the study of a defect (r2SCAN, against HSE06's band edges) gives Cu_i in stannite-type copper zinc tin sulphide a defect formation energy E_f (E_F at midgap, most favorable chemical potentials) of 1.18 eV and a ΔE_f of the interstitial (E_F at mid-gap, μ of the pure element) of 1.18 eV.
DFT-r2SCAN predicts that Ti4C2O [C2/m] has an average volume per atom of 11.3 Å³/atom.
DFT-r2SCAN predicts that the (33-1) surface of PbCd11(CN2)12 [C2/m] has a surface energy of 0.36 J m⁻².
DFT-r2SCAN predicts that K2Pb2Ge2O7 [P-3] has an E_form of -1.76 eV atom⁻¹.
r2SCAN+rVV10 gives Ca2BiVO6 [Cmc21] an average volume per atom of 14.4 Å³/atom.
G0W0 with spin-orbit coupling predicts that GeSi2Se6 [Ibam] has a theoretical VBM–CBM gap of 3.00 eV.
DFT-HSE06 gives Bi2(SeO3)2(SeO4) [C2/c] a theoretical VBM–CBM gap of 4.99 eV.
DFT-HSE06 predicts that Gd12Ta3AsO28 [C2/m] has a theoretical VBM–CBM gap of 5.07 eV.